DFT results

Crystal	Symmetry	Case	Theory	Remark	Result
180° ferroelectric domain wall lying in the (11-20) plane of wurtzite LiI	-	armchair polarity-inversion boundary at +3% biaxial strain across the c axis	r2SCAN meta-GGA	not checked against measurements	domain wall energy 19 mJ/m²; Peierls energy barrier for one-step translation of the whole domain wall 21.5 mJ/m²; polarization change across the domain wall 39.3 μC/cm2
amorphous Ga-Zn-O with Ga:Zn = 2:1	-	Ga atom (neighbours O at 1.82, 1.85, 1.86 and 1.89 Å; nearest metal Ga at 3.03 Å; 4.31 Å from the defect) at an O vacancy (charge +1; the missing O was bonded to 2 Ga and 1 Zn; nearest metals Zn at 1.6 Å, Ga at 1.7 Å, Ga at 3.1 Å, Ga at 3.3 Å and Ga at 3.3 Å)	r2SCAN meta-GGA	a learned potential made the glass; this form is never the stable one in HSE06	s-orbital spin population in the atom's PAW sphere 0.007 electrons; p spin population ρ<sub>p</sub> inside the atom's PAW sphere 0.005 electrons; d-projected spin population within the atomic PAW sphere 0.001 electrons
aqueous cleavage of the Si-N bond of Si(OPO(OH)2)(OH)2-NHSiH3 (a cluster model of nitride in phosphoric acid) by HF	-	3 added explicit waters, c(etchant) = 1 mol/L, along the associative path	ωB97M-V/C-PCM//B3LYP-D4	this method missed its lab check; the change with temperature is unreliable; ωB97M-V's Si-N barriers are far below those from measured etch rates	log10 of the pseudo-first-order Eyring rate constant per bond in s⁻¹ at 80 °C and 1 mol/L etchant 9.2
gaseous RuH(CO)	-	name: carbonylhydridoruthenium	ωB97X-D3(BJ)	-	harm. freq. (mode 1/6, ascending) 368 cm-1; harm. freq. (mode 2/6, ascending) 418 cm-1; harm. freq. (mode 3/6, ascending) 569 cm-1; harm. freq. (mode 4/6, ascending) 807 cm-1; harm. freq. (mode 5/6, ascending) 2062 cm-1; harm. freq. (mode 6/6, ascending) 2145 cm-1
the aqueous cleavage of the Ga-Sb bond of GaCl2(H2O)-SbH2 (a cluster model of GaSb) by HCl	-	3 further explicit waters, etchant at 1 mol/L, its parts already together, a path on which the metal first binds the new group	ωB97M-V/SMD//B3LYP-D4	this method missed its lab check; the metal has fewer neighbors than in many solids, so may react far more easily than its film; the metal may hold too few waters; ωB97M-V's barriers on metals are below measured ones	gas-phase electronic term ΔE‡_gas of the Gibbs energy of activation at 25 °C 105.2 kJ mol⁻¹; ΔΔG‡_solv (continuum model, 25 °C) -23.4 kJ mol⁻¹; zero-point energy contribution to the Gibbs free energy of activation at 25 °C -12.2 kJ mol⁻¹; thermal enthalpy term in the activation free energy at 25 °C -1.4 kJ mol⁻¹; contribution of the entropy of activation to ΔG‡ at 25 °C (−TΔS‡) 2.2 kJ mol⁻¹
HZO	Pc, monoclinic	F-H pair (F<sub>O</sub>–H<sub>i</sub>), alloy with ordered site occupancies, energetically preferred defect structure taken separately for each charge	r2SCAN meta-GGA	not checked against measurements	relaxation volume of the defect with charge 0 2.6 Å³; biaxial strain coefficient of the formation energy, (001) plane, tensile strain positive, charge state q = 0 -1 meV/%; slope of defect formation energy vs. axial tensile strain, uniaxial stress in the [100] direction, q = 0 12 meV/%
diamond cubic Si	Fd-3m	interstitial Fe, charge 0, spin 1, about Td symmetry, nucleus: Si with 4 Si at 2.35 to 2.36 Å, 4.52 Å from the atom with the most spin, mean of 12 alike	PBEsol on HSE06 geometries	the isotropic part lacks core polarization	²⁹Si isotropic hyperfine coupling constant -2.50 MHz; ²⁹Si anisotropic hyperfine parameter b (with A∥ = a + 2b) -0.58 MHz
gas-phase electron-impact dissociative ionization HNO<sub>3</sub> + e⁻ → OH⁺ + NO<sub>2</sub> + 2e⁻	-	parent molecule: nitric acid	CCSD(T)//ωB97X-D3(BJ)	-	thermodynamic threshold (T = 0 K) 14.95 eV
β-phase Si<sub>3</sub>N<sub>4</sub> (0001) surface with areal densities of 6.0 NH<sub>2</sub>/nm² and 6.0 NH/nm²	-	band of the wag of NH2 bonded to Mo and Si (mixed with the twist of NH2 bonded to Mo and Si; one mode per cell) at the reacting site after the step Mo(CO)6 → Mo(CO)5* + CO, 1.5 nm² surface cell	r²SCAN+rVV10	such values missed their lab check in r2SCAN+rVV10; the product may have lower forms	harmonic vibrational wavenumber ν̃ 1004 cm-1
IrF3 adsorbed on Al/Ir-terminated IrAl(110)	-	-	detailed balance with unit sticking on RPBE//rev-vdW-DF2	the same calculation in rev-vdW-DF2 missed its lab check on binding energies	log10 of the thermal desorption rate constant k<sub>des</sub> in s⁻¹ at 200 °C -25.8; log10 of the thermal desorption rate constant k<sub>des</sub> in s⁻¹ at 300 °C -18.0; log10 of the thermal desorption rate constant k<sub>des</sub> in s⁻¹ at 400 °C -12.6
non-crystalline In–Ga–Zn oxide with [In]:[Ga]:[Zn] = 5:1:3	-	In atom (bonded to 6 O at 2.11 to 2.35 Å) (the 3rd highest in coupling of 3 such), non-defective cell, melt-quench realization 1	HSE06 on r²SCAN geometries	such values missed their lab check, which had only other elements; a learned potential made the glass; the sign means little, as η is near 1	¹¹⁵In NQCC (C_Q) -201 MHz
ferroelectric orthorhombic zirconia	-	interstitial Cl	r2SCAN meta-GGA	the spin is unsure; a lower state may be missing; the guest may have taken a host atom's site	unpaired electron number in the q = +1 state 0.0; unpaired electron number in the q = -1 state 0.0; unpaired electron number in the q = -2 state 1; local magnetic moment on the Cl atom in charge state -2, within its PAW sphere 0.00 μB